[r2SCAN] orthorhombic Fr2PdO2 (Immm, no. 71): hull distance = 113 meV per atom, volumetric mass density = 8.92 g/cm3, E_form (SOC) = -0.917 eV atom⁻¹